At the DFT (PBEsol) level, MgZn2Cd2O5 (space group Cm, monoclinic) shows a CBM effective mass of 0.11 m0.
According to r2SCAN meta-GGA, NaLiCu2O2 (space group Immm) has a CBM effective mass of 0.77 m0.
According to DFT (PBE), Na4Li2CdCl8 (space group I4/mmm, tetragonal) has a CBM effective mass of 0.51 m0.
According to DFT (PBEsol), Ag10P2S8ICl3 (space group Cm, monoclinic) has a CBM effective mass of 0.21 m0.
At the PBE+U level, ZnCdV2O7 (space group C2, monoclinic) (remark: doubtful) shows a CBM effective mass of 2.08 m0.
According to r2SCAN+D3(BJ), a sheet of In2SeS (space group R3m) (1 layer) has a CBM effective mass of 0.23 m0.
At the LAK level, Pb2SnSSe2 (space group P3m1, trigonal) shows a CBM effective mass of 0.18 m0.
At the DFT (PBEsol) level, RbKTc2O8 (space group I-4, tetragonal) shows a CBM effective mass of 2.43 m0.
According to DFT (PBEsol), Hf5ZrSi2O16 (space group I-4m2) has a CBM effective mass of 1.98 m0.
At the DFT (PBEsol) level, an ultrathin sheet of germanium arsenide (GeAs) (remark: doubtful) shows a CBM effective mass of 0.18 m0.
According to PBE+D3(BJ), MgZnSn2O6 (space group R3) has a CBM effective mass of 0.24 m0.
At the DFT (PBEsol) level, Mg2Ag4SiGeTe8 (space group C2, monoclinic) shows a CBM effective mass of 0.08 m0.
According to DFT (PBE), xenotime yttrium phosphate (space group I41/amd, tetragonal) has a CBM effective mass of 1.51 m0.
At the GLLB-SC level, Ge2SeTe (space group P21/m, monoclinic) shows a CBM effective mass of 0.25 m0.
According to DFT-LDA, a sheet of PbI2 (space group Cmce) (3 layers) has a CBM effective mass of 0.25 m0.
At the DFT (PBEsol) level, AsP2N5 (space group Cm, monoclinic) shows a CBM effective mass of 0.81 m0.